Simulation summary

Crystal; Space group; Case; Functional; Remark; Result
BaCu2O2; I41/amd; Fe on Cu's site; r2SCAN with HSE06 band edges; -; "number of singly occupied orbitals in the +2 charge state 5; number of singly occupied orbitals in the +1 charge state 4; number of singly occupied orbitals in the 0 charge state 3"
ZnTe; F-43m; C-on-Te substitution; r2SCAN+rVV10 with HSE06 band edges; further charges may be stable; "number of singly occupied orbitals in the -1 charge state 1; number of singly occupied orbitals in the -2 charge state 0.00"
LuNbO4; P2/c; N-on-O substitution, site 4g at 0.26 0.44 0.98; r2SCAN with HSE06 band edges; further charges may be stable; "number of singly occupied orbitals in the +3 charge state 0.00; number of singly occupied orbitals in the +2 charge state 1; number of singly occupied orbitals in the -1 charge state 0.00"
Ge7Si25; P1; N on Ge's site, site 1a at 0.87 0.37 0.75; r2SCAN with HSE06 band edges; further charges may be stable; "number of singly occupied orbitals in the 0 charge state 1; number of singly occupied orbitals in the -1 charge state 0.00"
C20H10BF2N3S4; P-1; F vacancy, site 2i at 0.4 0.78 0.13; r2SCAN+rVV10 with HSE06 band edges; further charges may be stable; "number of singly occupied orbitals in the +1 charge state 0.00; number of singly occupied orbitals in the 0 charge state 1"
HfSnO4; Cmmm; Sn vacancy; r2SCAN with HSE06 band edges; -; number of singly occupied orbitals in the -4 charge state 0.00
Ge3SeS2; P21/m; vanadium-on-Ge substitution, site 2e at 0.26 0.25 0.49; r2SCAN+rVV10 with HSE06 band edges; further charges may be stable; "number of singly occupied orbitals in the 0 charge state 3; number of singly occupied orbitals in the -2 charge state 3"
Cd3(AsO4)2; P21/c; Si-on-As substitution, site 4e at 0.08 0.64 0.89; r2SCAN with HSE06 band edges; further charges may be stable; "number of singly occupied orbitals in the 0 charge state 1; number of singly occupied orbitals in the -1 charge state 0.00"